Computed values

According to a mean-field microkinetic model on rev-vdW-DF2 (worse than guessing on published processes), deposition of rhodium on Rh(111) by thermal ALD cycles of Rh(CF3COCHCOCF3)(CO)2/O2/CH3OH (doses: 10 Pa for 2 s then 100 Pa for 10 s then 100 Pa for 10 s, with 5 s purges, hfac: hexafluoroacetylacetonate) (remark: this model missed its lab check; the model has no sink for the precursor's carbon, so any that stays limits growth; self-limited growth) has a net areal density of Rh atoms added per cycle at 200 °C of 2.8 atoms/nm², a net areal density of Rh atoms added per cycle at 300 °C of 3.7 atoms/nm² and a net areal density of Rh atoms added per cycle at 400 °C of 4.0 atoms/nm².